1. face-centered cubic zirconium, (111) surface, 5.1 Å thick film: r2SCAN surface energy 1.6 J m-2; vs experimental value: Zr (α (hcp), P63/mmc): mean surface energy 1.9 J/m²
2. Mo3TlTe3 in P63/m, (0001) surface, 9.1 Å thick film: PET-OMAD-S (machine-learned potential) surface energy 0.8 J m-2
3. BiSbSTe2 in Cm, (010) surface, 6.3 Å thick film: PET-OMAD-S (machine-learned potential) surface energy 0.4 J m-2
4. orthorhombic MgSiN2 in Pna21, (100) surface, 8.0 Å film: SevenNet-l3i5 (machine-learned potential) surface energy 1.9 J m-2
5. Ru2N in R-3m, (11-20) surface, 6.9 Å film: PET-MAD-S 1.6 (machine-learned potential) surface energy 1.6 J m-2
6. TiBrCl in P4/nmm, (100) surface, 11.5 Å thick film: TPSS (remark: doubtful: it includes the strain energy of another functional's geometry) surface energy 0.1 J m-2
7. clinocervantite (antimony tetroxide), (001) surface, 3.9 Å thick film: PBE+D3(BJ) (remark: doubtful: it includes the strain energy of another functional's geometry) surface energy 1.3 J m-2
8. Hf2TiC3 in P-3m1, (10-10) surface, 5.5 Å thick film: r2SCAN (remark: doubtful: it includes the strain energy of another functional's geometry) surface energy 4.1 J m-2
9. nickel monoaluminide in C2/m, (100) surface, 21.4 Å thick film: PBEsol surface energy 2.1 J m-2
10. VAuZn2 in P4/mmm, (110) surface, 7.7 Å thick film: PW91 (remark: doubtful: it includes the strain energy of another functional's geometry) surface energy 1.2 J m-2
11. L21 LuCu2In, (110) surface, 6.8 Å thick film: PBEsol surface energy 1.4 J m-2
12. BaSrMg2 in Cm, (010) surface, 6.1 Å film: PET-MAD-S 1.6 (machine-learned potential) surface energy 0.4 J m-2
13. zirconium nitride in P63/mmc, (10-10) surface, 11.0 Å thick film: WC (remark: doubtful: it includes the strain energy of another functional's geometry) surface energy 1.7 J m-2
14. trititanium aluminide in P63/mmc, (0001) surface, 9.2 Å thick film: MACE-MPA-0 (machine-learned potential) surface energy 1.7 J m-2
15. Sr2AgO4 in I4/mmm, (001) surface, 12.5 Å film: AM05 (remark: doubtful: the reference from which the result counts may be unsound) surface energy 0.7 J m-2
16. wurtzite zinc sulfide, (11-20) surface, 5.8 Å thick film: CHGNet 0.3.0 (machine-learned potential) surface energy 0.4 J m-2
17. dhcp palladium, (0001) surface, 15.8 Å thick film: PBEsol surface energy 1.6 J m-2; vs experimental value: Pd (fcc, Fm-3m): mean surface energy 2.1 J/m²
18. hexagonal close-packed yttrium, (0001) surface, 11.1 Å thick film: WC (remark: doubtful: it includes the strain energy of another functional's geometry) surface energy 1.1 J m-2
19. ScZr3Si4 in Imm2, (100) surface, 3.8 Å thick film: LDA (remark: doubtful: it includes the strain energy of another functional's geometry) surface energy 2.6 J m-2
20. gallium phosphide, (110) surface, 13.6 Å thick film: rSCAN (remark: doubtful: it includes the strain energy of another functional's geometry) surface energy 0.9 J m-2; vs experimental value: surface energy 1.9 J/m² (zinc-blende, (110) face)
21. MgAg in Pm-3m, (110) surface, 11.4 Å thick film: MACE-MPA-0 (machine-learned potential) surface energy 0.8 J m-2
22. Cu3Au-type LiAu3, (111) surface, 6.9 Å thick film: revPBE (remark: doubtful: it includes the strain energy of another functional's geometry) surface energy 0.5 J m-2
23. half-Heusler TiFeSb, (110) surface, 6.2 Å thick film: MACE-MPA-0 (machine-learned potential) surface energy 1.5 J m-2
24. K2NiAs2 in Cmcm, (100) surface, 6.4 Å thick film: PET-OMat-S+D3(BJ) (machine-learned potential) surface energy 0.4 J m-2
25. NiAs-type NiTe in P63/mmc, (10-10) surface, 6.9 Å film: WC surface energy 0.7 J m-2
26. MnNbAs2 in P-3m1, (10-10) surface, 6.2 Å thick film: PBEsol (remark: doubtful: it includes the strain energy of another functional's geometry) surface energy 1.3 J m-2
27. zinc-blende cadmium oxide, (110) surface, 3.6 Å thick film: SevenNet-l3i5 (machine-learned potential) surface energy 0.6 J m-2; vs experimental value: CdO (Fm-3m): mean surface energy 0.5 J/m² (rough surface enthalpy from heat of dissolution of powder, heat of solution calorimetry)
28. tetragonal hafnium oxide, (100) surface, 5.3 Å thick film: PBE+rVV10L (remark: doubtful: it includes the strain energy of another functional's geometry) surface energy 1.9 J m-2
29. IrInBi in F-43m, (110) surface, 6.8 Å thick film: LDA surface energy 1.0 J m-2
30. cotunnite-type SrH2 in Pnma, (001) surface, 7.2 Å film: optB88-vdW (remark: doubtful: it includes the strain energy of another functional's geometry) surface energy 0.7 J m-2
31. GaAlAs2 in Cm, (010) surface, 4.0 Å thick film: PBEsol surface energy 0.6 J m-2
32. Ga3Sn in Cm, (010) surface, 5.2 Å thick film: PET-OMat-S (machine-learned potential) surface energy 0.3 J m-2